Crystal & Space group & Case & Method & Remark & Fermi contact term for ⁶⁹Ga [MHz] & Ga-69 dipolar hyperfine constant A$_{dip}$ (A∥ = A$_{iso}$ + 2A_dip) [MHz] \\
\hline
wurtzite GaN & P63mc & Mn on Ga's site next to P on N's site, charge +2, spin 1, about C3v symmetry, nucleus: Ga with 4 N at 1.92 to 2.04 Å, 3.25 Å from the atom with the most spin, mean of 6 alike & PBEsol on HSE06 geometries & the isotropic part lacks core polarization & 19.2 & 1.37 \\